When the (10-10) surface of ScTi2Mo2Tc2 in R-3m is calculated with DFT-r2SCAN, the surface energy is 2.61 J/m2. We ran DFT-r2SCAN on the (010) surface of ScNi4As2 in Cmmm (no spin) and found that its surface energy is 0.67 J/m2. We ran DFT-r2SCAN on the (10-12) surface of Cr2V4N7 in P-6m2 and found that its surface energy is 2.62 J/m2. We ran r2SCAN+rVV10 on a (230) slab of zinc beryllium telluride (ZnBe3Te4) in #31 and found that its surface energy is 0.49 J/m2. We ran DFT-r2SCAN on a (103) slab of technetium silicide (Tc2Si) in #139 and found that its surface energy is 2.34 J/m2. When the (100) surface of Re3MnGa2Al2Si4 in P4mm (no spin) is calculated with DFT-r2SCAN, the surface energy is 2.48 J/m2. We ran DFT-r2SCAN on a (10-11) slab of potassium scandium selenide (KScSe2) in #166 and found that its surface energy is 0.47 J/m2. We ran DFT-PBEsol on a (11-22) slab of Zr5Ge3O in #193 and found that its surface energy is 1.82 J/m2. We ran DFT-r2SCAN on a (101) slab of Ca8W7TeO32 in #81 and found that its surface energy is 0.68 J/m2. When a (331) slab of full-Heusler Ru2VGe is calculated with DFT-r2SCAN, the surface energy is 2.08 J/m2. When the (01-12) surface of alpha-AlF3 in R-3c is calculated with DFT-r2SCAN (remark: may be polar), the surface energy is 2.73 J/m2. We ran DFT-r2SCAN on the (213) surface of LuUO4 in I41/amd and found that its surface energy is 0.99 J/m2. When the (210) surface of CaSnTe2 in P4/mmm is calculated with r2SCAN+rVV10, the surface energy is 0.50 J/m2. We ran DFT-r2SCAN on a (110) slab of osmium zinc aluminum germanide (Os4ZnAl6Ge) in #3 (remark: may be polar) and found that its surface energy is 2.09 J/m2. When a (311) slab of palladium zinc boride (Pd6Zn2B) in #225 is calculated with DFT-r2SCAN, the surface energy is 1.48 J/m2. When a (111) slab of L12 Ni3Pt is calculated with DFT-r2SCAN, the surface energy is 1.86 J/m2. When a (001) slab of ruthenium aluminum germanide (RuAl3Ge2) in #60 is calculated with DFT-r2SCAN, the surface energy is 1.37 J/m2. We ran DFT-r2SCAN on the (100) surface of CuCdGaS3 in Cm (remark: may be polar) and found that its surface energy is 0.59 J/m2. When a (21-31) slab of calcium platinum oxide (Ca3PtO6) in #148 is calculated with DFT-r2SCAN, the surface energy is 1.17 J/m2. We ran DFT-r2SCAN on a (310) slab of lead hafnium oxide (Pb2HfO6) in #13 and found that its surface energy is 1.06 J/m2. When a (331) slab of intermetallic PtCuAu6 in #225 is calculated with DFT-r2SCAN, the surface energy is 1.16 J/m2. We ran DFT-r2SCAN on a (2-1-11) slab of Zr3AsN3 in #162 and found that its surface energy is 0.90 J/m2. We ran DFT-r2SCAN on a (010) slab of LiGdSi2N4 in #7 and found that its surface energy is 1.67 J/m2. When a (10-10) slab of TaWTcC2N in #156 is calculated with DFT-r2SCAN, the surface energy is 2.89 J/m2.